DFT results

B4C in Cm, Ga substitutional on C (Ga_C) (site 1 of 3), 1 in 12; r²SCAN; lattice constant a: 8.769 Å; lattice constant b: 5.626 Å; lattice constant c: 5.208 Å; mean distance from the doped site to its 6 nearest neighbours: 2.041 Å; change in volume per atom: 3.130 %
TiCrMnAl(110) surface in F-43m, 6.3 Å film; r²SCAN (remark: doubtful); mean distance to the nearest neighbour: 2.580 Å; distance between the film's outermost nuclei: 4.345 Å; shortest distance between two atoms: 2.527 Å
BaLa2O4 in Cmcm, neutral missing La atom (v_La), 28-atom cell, from the pure elements; PET-OMat-S (machine-learned potential); defect formation energy: 11.10 eV
HgS(100) surface in Pmmn, 4.2 Å film; HSE06; ionization potential: 6.41 eV [experiment: HgS (phase not stated): ionisation energy 5.9 eV (photoelectric threshold)]
Sn5GeSi2C4 in P1; MACE-MPA-0 (machine-learned potential); energy of formation: 0.54 eV per atom
Zr3S2Se4 in P3m1; LDA; theoretical widest gap near the Fermi level: 0.248 eV; theoretical gap between filled and empty levels: 0.248 eV
TiTaMoAl(110) surface in P4mm, 11.5 Å film; GAM; work function: 4.65 eV
Ti2WB2(100) surface in P4/mbm, 9.0 Å film; r²SCAN+D3(BJ)-ATM; work function: 3.89 eV
Sc3InAl2N6 in Pm, Zr substituting for Sc (site 2 of 3), 1 in 6; r²SCAN; lattice constant a: 5.389 Å; lattice constant b: 3.106 Å; lattice constant c: 7.640 Å; mean distance from the doped site to its 6 nearest neighbours: 2.242 Å; change in volume per atom: 0.795 %
In7GaP7Sb in Cm, neutral Sb antisite on the P site (Sb_P) (site 5 of 7), 32-atom cell; PBE0-1/3; theoretical widest gap near the Fermi level: 1.681 eV; theoretical gap between filled and empty levels: 1.681 eV
Sr3Mg2Al4 in C2/m, (010) surface, 4.8 Å film; HSE06; density of states within about 0.2 eV of the Fermi level: 0.448 states/eV per atom
SiO2 in P6_322, Nb substitutional on Si (Nb_Si), 1 in 12; SCAN+rVV10 (remark: doubtful: it includes the strain energy of another functional's geometry); substitution energy: 2.89 eV
Fe3Co5Pd2 in P3m1; SevenNet-0 (machine-learned potential); bulk modulus: 135 GPa
Y6RhIn2 in P-62m, neutral Xe in an interstitial position (Xe_i), 27-atom cell, from the pure elements; r²SCAN; defect formation energy: 4.22 eV
BaVSn2F8 in P-1, (010) surface, 16.5 Å film; PBEsol; largest spin moment on one atom: 2.194 μB
In2SiO5 in P-1; DD-r²SCANH; theoretical widest gap near the Fermi level: 5.609 eV; theoretical gap between filled and empty levels: 5.609 eV
NbVI6 in P-31m, neutral vanadium self-interstitial, 24-atom cell, from the pure elements; r²SCAN+rVV10 (remark: doubtful); defect formation energy: -0.24 eV
hexagonal TaSi2; HISS; density of states within about 0.4 eV of the Fermi level: 0.226 states/eV per atom
Ti6GaN(11-20) surface in R-3, 7.7 Å film; HSE06 (remark: doubtful: it includes the strain energy of another functional's geometry); surface energy: 2.40 J/m²
Y3CoTe(010) surface in P2_1/m, 5.8 Å film; HISS+SOC; work function: 2.79 eV
rhombohedral LaAlO3 in R-3c, Ru substituting for Al, 25% Ru; M05; theoretical gap between filled and empty levels: 2.577 eV; net spin moment of the cell: 1 μB; largest spin moment on one atom: 0.822 μB
MgHf3Pd12 in P4/mmm, neutral Mg-on-Hf antisite (site 2 of 2), 32-atom cell, from the pure elements; OFR2 (remark: doubtful: it includes the strain energy of another functional's geometry); defect formation energy: 1.97 eV
TlHgCl3 in Pnma, (010) surface, 6.4 Å film; HISS; ionization potential: 7.78 eV
Ca5Y3S8 in R-3m, Pb substitutional on Ca (Pb_Ca) (site 1 of 3), 1 in 10; LDA; density of states within about 0.4 eV of the Fermi level: 0.277 states/eV per atom
As9Se2S4 in P-1; MACE-MPA-0 (machine-learned potential) (remark: doubtful: it includes the strain energy of another functional's geometry); energy of mixing from As3Se2 and As3S2 in the R-3m structure: -3.862 meV/atom
La4Pt3Au in Pm-3m, neutral missing Au atom (v_Au), 32-atom cell; PBEsol; mean outward shift of the defect site's first shell of neighbours: -0.033 Å; largest shift of a host atom: 0.033 Å
Na2BaSrB2O6 in Cm; SevenNet-l3i5 (machine-learned potential); energy of formation: -2.53 eV per atom
Hf3Ti2VN6 in P3m1; HSE06; density of states within about 0.4 eV of the Fermi level: 0.353 states/eV per atom
Rh4CoAl5 in P4/mmm; r²SCAN; density of states within about 0.2 eV of the Fermi level: 0.225 states/eV per atom; spin polarisation near the Fermi level: 17.67 %; largest spin moment on one atom: 0.724 μB
MoPt4 in I4/m, (100) surface, 15.5 Å film; HSE06; density of states within about 0.2 eV of the Fermi level: 0.536 states/eV per atom
Mg4IrCu in I422, Cd substituting for Mg, 1 in 32; BLYP; density of states within about 0.4 eV of the Fermi level: 0.272 states/eV per atom
WTaAs3(100) surface in C2/m, 22.1 Å film; r²SCAN; work function: 4.95 eV